DFT results

At the TASK level, an S-substituted two-Si-backed N dangling bond in the interface region of Si3N4 on polar GaN surfaces (interface 2 between GaN (N face, (000-1)) and amorphous Si3N4, 2.5 Å into the Si3N4) (remark: one site in one model; one charge is only metastable; the same calculation in HSE06 missed its lab check) shows a 0/-1 trap level above the GaN valence band edge of 4.21 eV, a 0/-2 trap level above the GaN valence band edge of 4.22 eV and a -1/-2 trap level above the GaN valence band edge of 4.23 eV. According to TASK, an N vacancy with added H and F near the interface of Al2O3 on GaN(0001) (at a depth of 1.5 Å in GaN, measured from interface 1 between its Ga face (0001) and Al2O3) (remark: one site in one model; a metastable level in HSE06; its depth differs with its charge; the same calculation in HSE06 missed its lab check) has a +3/+2 trap level above the GaN valence band edge of 2.21 eV and a +2/+1 trap level above the GaN valence band edge of 0.69 eV.